Zr5Ni2 (P-1), neutral Ni-on-Zr antisite (site 3 of 3), 28-atom cell, Zr-rich
functional: r2SCAN+SOC
remark: doubtful: it includes the strain energy of another functional's geometry
defect formation enthalpy ΔHf: 1.12 eV

CeTi2O6 (P-31m)
functional: GGA-PBEsol
average electron effective mass: 3.95 mₑ

rhombohedral lanthanum titanium trioxide (R-3c, No. 167)
functional: LDA
mean density of states in a window of roughly ±0.4 eV centred on EF: 0.446 states/eV per atom

tetragonal BaAgSeF (P4/nmm, No. 129), (100) surface, 8.6 Å film
functional: HSE
electron affinity: 2.18 eV

WFe2Al (P4/mmm), (110) surface, 4.0 Å film
functional: BLYP
net spin moment: 0.72 μB per atom

tetragonal YB2C2 (I4/mcm, No. 140), substitutional Ta on the Y site, 1 in 8
functional: r²SCAN
mean density of states in a window of roughly ±0.4 eV centred on EF: 0.157 states/eV per atom

trigonal LiLuSTe (P3m1, No. 156)
functional: AM05
directional harmonic mean hole mass ⟨1/mh*⟩⁻¹: 0.330 mₑ

Ga5AlAs5Sb (Cm), P substituting for Sb, 1 in 4
functional: MACE-MPA-0 (machine-learned potential)
energy of substitution: -0.70 eV